Calculated properties

Compound	Space group	System	Method	Result
GeO	P4/nmm	-	rVV10	theoretical band gap Eg 1.2 eV
VMo2TiTe8	Pm, #6	nanosheet, 2-layer-thick film	LDA	cleaving energy 0.4 J/m²